DFT results

Within r2SCAN, an O atom (bonded to 2 In, 1 Ga and 1 Zn; 2.94 Å from the defect) at an O vacancy with one H 2.3 Å away (charge -1; as H on metal; the missing O was bonded to 3 In and 1 Ga; the metals nearest to the vacant site are In at 1.9 Å, In at 1.9 Å, Ga at 2.1 Å, In at 2.6 Å and Ga at 3.6 Å) in amorphous InGaZnO4 (remark: not checked against measurements; a learned potential made the glass; it may ionize in a larger cell; metals trap two of the electrons, and in HSE06 such forms are almost never as stable as charge +1; without the cell's charged background, about 0.2 eV higher per unit of positive charge; with the core hole its sign may differ) is found to have an initial-state O 1s binding-energy shift (relative to its element's mean in the defect-free film) of -0.42 eV and an initial-state O 1s binding-energy shift (relative to the same atom without the defect) of 0.07 eV.